Computed values

optB86b-vdW gives a bilayer of GaSe-type Ga2SSe (S-Ga-Ga-Se from the bottom) on GaSe in AbbA AbbA stacking (sites lettered from the bottom, anions in capitals, strained to a common lattice) (remark: not checked against measurements; sensitive to the choice of valence shells) an energy relative to AbbA BccB stacking of 71.71 meV per unit cell and an interlayer spacing between the facing atomic planes of 3.796 Å. rev-vdW-DF2 predicts that a bilayer of GaSe-type Ga2SSe (S-Ga-Ga-Se from the bottom) on GaSe-type Ga2SSe (Se-Ga-Ga-S from the bottom) in AbbA AbbA stacking (sites lettered from the bottom, anions in capitals) (remark: not checked against measurements; sensitive to the choice of valence shells) has an energy relative to AbbA BccB stacking of 69.57 meV per unit cell and an interlayer spacing between the facing atomic planes of 3.755 Å. r2SCAN+rVV10 gives a parallel bilayer of GaSe-type AlSe on GaSe with its upper layer shifted 5/6 of the cell's long diagonal from AbbA AbbA stacking (sites lettered from the bottom, anions in capitals, strained to a common lattice, AbbA BccB is at 1/3) (remark: not checked against measurements) an energy relative to AbbA BccB stacking of 38.81 meV per unit cell, an interlayer spacing between the facing atomic planes of 3.696 Å and an electrostatic potential step (vacuum above minus below) of 21.8 mV. optB86b-vdW gives a parallel bilayer of GaSe-type AlS in AbbA AbbA stacking (sites lettered from the bottom, anions in capitals) (remark: not checked against measurements) an energy relative to AbbA BccB stacking of 60.59 meV per unit cell and an interlayer spacing between the facing atomic planes of 3.722 Å.